Simulation summary

| formula | space group | case | functional | computed minimum direct band gap [eV] |
|---|---|---|---|---|
| SrZnBiSb | I4/mmm | (100) surface, 4.5 Å film | hybrid DFT (HSE06) | 0.942 |
| Cd4HgS4Te | Imm2, no. 44 | - | hybrid DFT (HSE06) | 1.096 |
| BiSbS3 | C2/m | - | GLLB-SC | 2.012 |
| La2OS2 | - | (010)-oriented film, thickness t ≈ 8 Å (ordered-cell indices), Te substitution at the outermost S sites | hybrid DFT (HSE06) | 1.338 |